Task: estimate the DFT-PBE result for LaLuS$_{4}$Tl$_{2}$ (space group #12).
Answer: hole mass (harmonic mean over directions) 0.410 m_e

Task: estimate the DFT-r2SCAN result for PZO (PbZrO$_{3}$) (space group #38).
Answer: hole mass (harmonic mean over directions) 0.611 m_e

Task: estimate the DFT-PBEsol result for C$_{2}$SiTi (space group #160) (uniaxial [11$\bar{2}$0] strain of +1.6%).
Answer: hole mass (harmonic mean over directions) 1.343 m_e, energy relative to the unstrained cell 2.601 meV/atom and uniaxial stress, positive in tension 4.435 GPa

Task: estimate the DFT-r2SCAN result for an ultrathin sheet of HfSSe (ε$_{xx}$ = +3.2%, other strain components zero, x ∥ shortest lattice vector).
Answer: hole mass (harmonic mean over directions) 0.221 m_e

Task: estimate the DFT-PBE result for In$_{2}$N$_{5}$Sc$_{2}$Y (space group #71) (biaxially strained by +1.6% in the (001) plane) (remark: doubtful).
Answer: hole mass (harmonic mean over directions) 0.263 m_e

Q: What does GLLB-SC give for WSSe (space group Cm) (-1.5% uniaxial strain along [010])?
A: The hole mass (harmonic mean over directions) is 0.800 m_e.

Task: estimate the PBE+D3 result for Au$_{4}$KLaO$_{8}$ (space group #82) (remark: doubtful).
Answer: hole mass (harmonic mean over directions) 3.099 m_e

Task: estimate the DFT-PBEsol result for AlLiO$_{6}$Ti$_{2}$ (space group #25) (remark: doubtful: two programs disagree under PBEsol).
Answer: hole mass (harmonic mean over directions) 2.060 m_e

Q: What does DFT-r2SCAN give for GaScNAs (space group P3m1)?
A: The hole mass (harmonic mean over directions) is 0.233 m_e.

Task: estimate the DFT-PBEsol result for F$_{8}$Mn$_{3}$Zn (space group #111).
Answer: hole mass (harmonic mean over directions) 3.475 m_e and largest spin moment on one atom 4.466 μB

Q: What does TPSS give for Mg$_{2}$N$_{4}$SiSn (space group #82) (biaxially strained by -3% in the (001) plane)?
A: The hole mass (harmonic mean over directions) is 1.367 m_e.

Task: estimate the SCAN result for AgAsS$_{2}$ (space group #166).
Answer: hole mass (harmonic mean over directions) 0.268 m_e

Q: What does AM05 give for hafnium titanate (HfTiO$_{4}$) (space group #26) (biaxially strained by -1.5% in the (100) plane)?
A: The hole mass (harmonic mean over directions) is 3.972 m_e.

Q: What does DFT (LDA) give for ZnSiN2 (space group R3m)?
A: The hole mass (harmonic mean over directions) is 0.685 m_e.

Q: What does DFT-r2SCAN give for CFKMnO$_{3}$ (space group #187) (remark: not the ground state; doubtful)?
A: The hole mass (harmonic mean over directions) is 2.115 m_e.

Task: estimate the LAK result for O$_{8}$Ti$_{3}$Zr (space group #71).
Answer: hole mass (harmonic mean over directions) 2.169 m_e

Task: estimate the PBE+D2 result for LiAsSe2 (space group C2/m) (remark: doubtful: the gap is so narrow that the bands may be inverted).
Answer: hole mass (harmonic mean over directions) 0.148 m_e

Task: estimate the vdW-DF-cx result for GeO$_{3}$Sn (space group #12) (biaxially strained by +0.75% in the (001) plane).
Answer: hole mass (harmonic mean over directions) 0.495 m_e

Q: What does SCAN give for BInN$_{2}$ (space group #156)?
A: The hole mass (harmonic mean over directions) is 0.423 m_e.

Task: estimate the DFT-r2SCAN result for cubic perovskite yttrium orthoaluminate.
Answer: hole mass (harmonic mean over directions) 0.756 m_e

Task: estimate the PBE+D3 result for Ge$_{2}$N$_{4}$Si (space group #9) (-1.5% (001) biaxial strain, out-of-plane dimension fixed) (remark: doubtful).
Answer: hole mass (harmonic mean over directions) 1.387 m_e

Task: estimate the GLLB-SC result for Mo$_{2}$S$_{3}$Se$_{5}$W$_{2}$ (space group #156) (biaxially strained by -3% in the (0001) plane).
Answer: hole mass (harmonic mean over directions) 1.468 m_e

Q: What does SCAN give for ZrSiO4 (space group F-43m) (remark: doubtful)?
A: The hole mass (harmonic mean over directions) is 2.135 m_e.

Q: What does DFT-PBE give for H2TiWO6 (space group R3)?
A: The hole mass (harmonic mean over directions) is 1.014 m_e.

Q: What does r2SCAN+D3(BJ) give for MgO$_{6}$Sn$_{5}$ (space group #6) (at 5 GPa)?
A: The hole mass (harmonic mean over directions) is 0.748 m_e.

Q: What does r2SCAN+rVV10 give for Al$_{3}$La$_{2}$O$_{9}$Sc (space group #164) (fixed La$_{2}$YAl$_{3}$O$_{9}$ cell)?
A: The hole mass (harmonic mean over directions) is 0.823 m_e.

Task: estimate the DFT-PBEsol result for GeO$_{8}$SiSn$_{2}$ (space group #82) (remark: doubtful).
Answer: hole mass (harmonic mean over directions) 9.312 m_e

Task: estimate the DFT-PBE result for Ga$_{4}$S$_{3}$Se (space group #156).
Answer: hole mass (harmonic mean over directions) 0.352 m_e

Q: What does DFT-r2SCAN give for MoS$_{2}$Se$_{2}$W (space group #187)?
A: The hole mass (harmonic mean over directions) is 0.715 m_e.

Q: What does DFT-r2SCAN give for aluminium niobate (AlNbO$_{4}$) (space group #115) (fixed ScNbO$_{4}$ cell)?
A: The hole mass (harmonic mean over directions) is 1.030 m_e.

Q: What does DFT-PBEsol give for Ca2BiCl (space group P3m1) (remark: doubtful)?
A: The hole mass (harmonic mean over directions) is 0.650 m_e.

Task: estimate the GFN1-xTB (tight binding) result for an ultrathin sheet of MoS$_{4}$W.
Answer: hole mass (harmonic mean over directions) 1.170 m_e